According to HISS, interstitial O in amorphous InGaZnO4 (cooled at 3 K/ps) (remark: a learned potential made the glass; not checked against measurements, and a related check on crystals missed) has a site-to-site standard deviation of the 0/-2 thermodynamic transition level of 0.21 eV and a std. dev. among sites of the 0/-2 transition energy level w.r.t. the VBM of 0.19 eV.